rock-salt YBi in Fm-3m, (110) surface, 8.8 Å film | DFT (LDA) (remark: doubtful: it includes the strain energy of another functional's geometry) | γ$_{surf}$ 1.12 J/m²
tetragonal hafnium zirconate in P$\bar{4}$2$_{1}$m, (001) surface, slab thickness = 6.4 Å | PET-OMat-S (machine-learned potential) | γ$_{surf}$ 1.40 J/m²
rhombohedral sodium bismuth disulfide in R$\bar{3}$m, (11$\bar{2}$0) surface, slab thickness = 6.0 Å | MACE-MPA-0 (machine-learned potential) | γ$_{surf}$ 0.58 J/m²
monoclinic scandium indium nitride Sc$_{4}$InN$_{5}$ in C2/m, (100) surface, slab thickness = 9.2 Å | PET-MAD-S 1.6+D3(BJ) (machine-learned potential) | γ$_{surf}$ 3.89 J/m²
tetragonal RuIr intermetallic in P4/mmm, (110) surface, slab thickness = 5.7 Å | DFT (r2SCAN) (remark: doubtful: it includes the strain energy of another functional's geometry) | γ$_{surf}$ 3.37 J/m²
SrHfSbBi in R3m, (11-20) surface, 6.4 Å film | DFT-PBEsol | γ$_{surf}$ 0.86 J/m²
hexagonal tantalum niobium carbide TaNbC$_{2}$ in P$\bar{6}$m2, (11$\bar{2}$0) surface, slab thickness = 11.0 Å | DFT-PBE (remark: doubtful: it includes the strain energy of another functional's geometry) | γ$_{surf}$ 2.26 J/m²
B1 indium(III) nitride, (001) surface, slab thickness = 4.7 Å | PET-OMat-S (machine-learned potential) | γ$_{surf}$ 0.66 J/m²